Compound, Case, Functional, Remark, Result
non-crystalline SiO2 with 4.1 surface OH groups per square nanometer, "reaction OH* + tBuCOOH → O2CtBu* + H2O (tBuCOOH = pivalic acid), in-plane cell area 1.45 nm², pressure of the gas 10 Pa", transition-state theory on optB88-vdW//r²SCAN+rVV10, r2SCAN+rVV10 missed its lab check on sticking probabilities; one patch of a glass that a learned potential made; the saddle covers only part of the step; the slab has a lower form, "Arrhenius parameter Ea for the rate constant from the adsorbed state at 250 °C 1.23 eV; base-10 logarithm of the unimolecular rate constant from the adsorbed state in s⁻¹ at 250 °C 0.6; log kb (base 10, backward reaction, s⁻¹) at 250 °C 7.6; lg of the reactive collision probability at the surface at 250 °C -4.8"
Cu(111) (clean surface), "reaction [CH2O3S]H* + RuO4 → [CH2O3S]ORuO2(OH)* at a full inhibitor layer of methanesulfonic acid (bound by MeSO3H → CH3SO3* + ½ H2; 5.4 per nm²), in-plane cell area 1.48 nm², pressure of the gas 10 Pa", transition-state theory on r²SCAN+rVV10, "not checked against measurements; an unconfirmed saddle; the adsorbed precursor is ionized, so this holds only at about one per cell; the reference layer relaxed to a lower form; with estimated vibrations", "Arrhenius parameter Ea for the rate constant from the adsorbed state at 250 °C 1.45 eV; log10 of the forward prefactor in s⁻¹ at 250 °C, with the adsorbed state as the initial state 11.6; base-10 logarithm of the unimolecular rate constant from the adsorbed state in s⁻¹ at 250 °C -2.4"
Ru(0001) (clean surface), "reaction HfCp(NMe2)3 → Hf(C5H5)(NMe2)2* + NMe2* (HfCp(NMe2)3 = (cyclopentadienyl)tris(dimethylamido)hafnium) at a full inhibitor layer of butanoic acid (bound by nPrCOOH → C4H7O2* + ½ H2; 6.3 per nm²), in-plane cell area 1.57 nm², pressure of the gas 10 Pa", transition-state theory on rev-vdW-DF2//r²SCAN+rVV10, "not checked against measurements; a surface atom is drawn up, over an unknown barrier; an inhibitor lifts off the surface, over an unknown barrier; from a constrained structure, not a true saddle; includes a rearrangement of the surface; its electronic state is in doubt; the inhibitors move aside, over an unknown barrier; with estimated vibrations", Arrhenius parameter Ea for the rate constant from the adsorbed state at 250 °C 6.07 eV; base-10 logarithm of the unimolecular rate constant from the adsorbed state in s⁻¹ at 250 °C -50.1; lg of the reactive collision probability at the surface at 250 °C -65.1
a-Si3N4 with 4.3 NH2/nm² and 4.3 NH/nm², "reaction NH2* + OctPO3H2 → C8H18O3P* + NH3 (OctPO3H2 = octylphosphonic acid), in-plane cell area 2.33 nm², pressure of the gas 10 Pa", transition-state theory on optB88-vdW//r²SCAN+rVV10, r2SCAN+rVV10 missed its lab check on sticking probabilities; its edge-sharing tetrahedra may be unusually reactive; one patch of a glass that a learned potential made; the slab has a lower form; with estimated vibrations, Arrhenius parameter Ea for the rate constant from the adsorbed state at 250 °C 0.69 eV; base-10 logarithm of the unimolecular rate constant from the adsorbed state in s⁻¹ at 250 °C 7.2; lg of the reactive collision probability at the surface at 250 °C 0.0